Calculated properties

At the r²SCAN level, zinc blende AlN with Ca on 8.33% of the cation sites and Ge on 8.33% of the cation sites (stress-free, one quasi-random Al40Ca4Ge4N48 cell) (remark: the same calculation in HSE06 missed its lab check) shows a calculated band gap (counting any defect levels) of 2.76 eV.
At the r2SCAN+rVV10 + spin-orbit coupling level, substitutional defect Hf_S in an unsupported 2H-MoS2 sheet one monolayer thick (remark: such values missed their lab check) shows a trap level E_t − E_v (+/0) of 0.16 eV, a trap depth E_c − E_t (+/0) of 1.57 eV and a defect level ε(+1/0) with respect to the vacuum level of -5.96 eV.
According to LDA, perovskite-phase CaTiO3 ((110) film, -2% biaxial epitaxial strain, Pnma, a_pc ≤ b_pc) (remark: not checked against measurements) has a lattice parameter a of 3.773 Å, a cell length b of 3.773 Å, a unit cell parameter c of 3.692 Å, a V_f.u. of 52.50 Å³, a mean interoctahedral B–X–B bond angle of 152.1 ° and a maximum absolute deviation of the lattice angles α, β, γ from 90° of 2.4 °.
At the RPBE//r2SCAN+rVV10 level, the reaction C6H13S* + H2O → HexSH + OH* at a full inhibitor layer of hexanethiol (bound by HexSH → C6H13S* + ½ H2; 6.1 per nm²) on Cu(111) (clean surface) (supercell area of 1.48 nm²) (remark: r2SCAN+rVV10 missed its lab check on layers' densities and losses) shows an energy of the adsorbed products relative to the separated reactants of 2.02 eV, an overall energy change of reaction from isolated reactants to isolated products of -0.42 eV and a product desorption energy of -2.44 eV.
According to r2SCAN+rVV10, the reaction WF5* → WF4* + F* (further dissociation; following WF6 → WF5* + F*; the grafted W is bonded to four W of the surface) on clean (110) surface of W (surface supercell of 1.13 nm²) has a zero-point correction to the activation barrier of 0.01 eV and a difference in zero-point energy between products and reactants (products minus reactants) of 0.00 eV.
At the HSE06 at r2SCAN's lattice level, the N_i–Zr_Hf pair in monoclinic HfO2 (C1-symmetric defect at the 3-fold O site, q = -1) shows a N–O bond length at the defect of 1.479 Å.
According to r2SCAN+rVV10, tricarbonyl(trimethylenemethane)ruthenium adsorbed on a full inhibitor layer of butylphosphonic acid (bound by BuPO3H2 → PC4H10O3* + ½ H2; 5.6 per nm²) on TiN(100) (clean surface) (supercell area of 1.78 nm²) (remark: its electronic state is in doubt) has a minimum interatomic distance between C of the adsorbed molecule and H of the inhibitor layer of 2.79 Å, a z(Ru, precursor) − z(top heavy atom, undisturbed layer) of 3.9 Å and a Q_Bader(adsorbate) of -0.01 e.
At the HSE06 on r2SCAN geometries level, an O atom (bonded to 1 In, 1 Ga and 1 Zn; 2.81 Å from the defect) at interstitial H (charge +1; as a hydroxyl; nearest metals Zn at 2.3 Å, Ga at 2.4 Å, Zn at 2.4 Å, In at 2.6 Å and Zn at 2.7 Å) in InGaZnO4 (amorphous, quench rate = 3 K/ps) (remark: such values missed their lab check; a learned potential made the glass) shows a NQCC C_Q for ¹⁷O of 4.32 MHz.